When randomly distributed substitutional Ir on Ru sites in Ru [No. 194] (defect-to-lattice-site ratio 6.2:100) is calculated with r2SCAN on PBEsol geometries, the N(EF) is 0.88 states/(eV atom).
When randomly distributed substitutional Ar on Rh sites in Rh [No. 225] (defect-to-lattice-site ratio 5.8:100) is calculated with LDA on PBEsol geometries, the N(EF) is 1.3 states/(eV atom).
When a freestanding NW (wire axis ∥ [101̄0], D = 0.62 nm) of Ta₂N [No. 164] (wire stoichiometry Ta₈N₄, 12 atoms in the 1D unit cell) is calculated with PBEsol + non-self-consistent spin-orbit coupling on rescaled r2SCAN geometries (remark: run without spin, though it may be magnetic), the N(EF) is 1.25 states/(eV atom).
When a freestanding 4.01 nm thick membrane with (110) surface orientation, made of RuAl [No. 221] (19-atomic-layer-thick film) is calculated with PBEsol on rescaled r2SCAN geometries (remark: a slightly lower magnetic state may exist), the N(EF) is 0.835 states/(eV atom).
We ran r2SCAN meta-GGA on a freestanding 1.9 nm thick membrane with (101̄0) surface orientation, made of Pt₂Al₃ [No. 164] (16 atomic layers, symmetric Al termination) and found that its N(EF) is 0.160 states/(eV atom).
We ran PBEsol on rescaled r2SCAN geometries on a freestanding 3.96 nm thick membrane with (010) surface orientation, made of ZrSi₂ [No. 63] (26 atomic layers, Si termination top and bottom, bulk-truncated d12(Si–Zr) = 2.14 Å) and found that its N(EF) is 0.323 states/(eV atom).
When the amorphous phase of Ru₆₅W₃₅ (melt-and-quench method) is calculated with r2SCAN on PBEsol geometries (remark: a learned potential made the glass), the DOS at the Fermi level is 0.80 states/(eV atom).
When randomly placed Ir atoms on W sites in W [Im-3m] (3.0 per 100 lattice sites) is calculated with r2SCAN on PBEsol geometries, the N(EF) is 0.52 states/(eV atom).
When randomly distributed substitutional Co on Al sites in CoAl [No. 221] (2.8 per 100 lattice sites, i.e. 6% of the Al sublattice, ferromagnetic initialization) is calculated with r2SCAN on PBEsol geometries (remark: this functional tends to overestimate metals' moments), the N(EF) is 0.36 states/(eV atom).
We ran DFT (PBEsol) on randomly distributed substitutional Ti on W sites in WC [No. 187] (6% of W sites, equivalent to 2.9 per 100 total lattice sites) and found that its N(EF) is 0.23 states/(eV atom).
When a freestanding 0.67 nm thick membrane with (0001) surface orientation, made of Re [No. 194] (3-atomic-layer-thick film) is calculated with PBEsol on rescaled r2SCAN geometries, the N(EF) is 1.31 states/(eV atom).
When anti-site disordering in PtAl₂ [No. 225] (chemical long-range order 0.74 on a scale from 0 for random to 1 for ordered) is calculated with LDA on PBEsol geometries, the N(EF) is 0.38 states/(eV atom) and the energy per atom relative to the perfect crystal is 0.208 eV/atom.
We ran r2SCAN meta-GGA on a freestanding 0.22 nm thick membrane with (100) surface orientation, made of TaC [No. 225] (1-atom-thick layer) (remark: magnetic here, unlike the bulk, perhaps spuriously) and found that its N(EF) is 0.361 states/(eV atom).
When a freestanding 3.09 nm thick membrane with (010) surface orientation, made of TiSi₂ [No. 70] (slab of 45 atomic planes with two silicon-terminated surfaces, each cut 0.72 Å above the next titanium plane, indexed with a shortest and c longest) is calculated with r2SCAN meta-GGA, the N(EF) is 0.393 states/(eV atom).
We ran r2SCAN on PBEsol geometries on randomly distributed substitutional Si on Zr sites in ZrN [No. 225] (12% of Zr sites, equivalent to 5.8 per 100 total lattice sites) and found that its N(EF) is 0.31 states/(eV atom).
When randomly distributed substitutional In on Al sites in CuAl₂ [No. 140] (9% of Al sites, equivalent to 6.2 per 100 total lattice sites) is calculated with LDA on PBEsol geometries, the N(EF) is 0.33 states/(eV atom).